We ran PBE+D4 on a neutral As(Al) center (site 1 of 8) in Al8P3As5 in Cm (supercell size: 32 atoms, reference: pure elements) (remark: doubtful: it includes the strain energy of another functional's geometry) and found that its E_form is 2.24 eV.
We ran PBE on a neutral Pd vacancy in PdAgCu2 in P4/mmm (32-atom cell, from the pure elements) (remark: doubtful: it includes the strain energy of another functional's geometry) and found that its E_form is 1.24 eV.
We ran PBE+D3(BJ) on a neutral S vacancy (site 3 of 4) in TaW2MoS8 in P-6m2 (36-atom cell, from the pure elements) and found that its E_form is 3.60 eV.
When a neutral V(Si) center in Li2Si in R-3m (supercell of 24 atoms, under silicon-rich conditions) is calculated with PBEsol, the E_form is 1.14 eV.
When a neutral Se-on-Mo antisite in MoWSe4 in P-3m1 (36-atom cell, from the pure elements) is calculated with LDA (remark: doubtful: it includes the strain energy of another functional's geometry), the E_form is 4.82 eV.
We ran PBEsol on a neutral Ti-on-Al antisite in TiRuIrAl in P4mm (32-atom cell, from the pure elements) and found that its E_form is 0.50 eV.
When a neutral Sn(S) center (site 3 of 3) in SnHf2S6 in P-3m1 (supercell size: 36 atoms, reference: pure elements) is calculated with PET-OMat-S+D3(BJ) (machine-learned potential), the E_form is 3.79 eV.
When a neutral Be(Ge) center (site 2 of 2) in BeGeAsP in Pm (supercell size: 32 atoms, reference: pure elements) is calculated with WC (remark: doubtful: it includes the strain energy of another functional's geometry), the E_form is 0.59 eV.